{"formula": "Ti2ZrN3(001) slab", "sg": "Immm", "case": "13.8 Å film", "xc": "r2SCAN", "surface energy [J/m2]": 3.02}
{"formula": "ordered AlAs0.5P0.5(11-20) slab", "sg": "P3m1", "case": "5.9 Å film", "xc": "PBE", "surface energy [J/m2]": 0.76}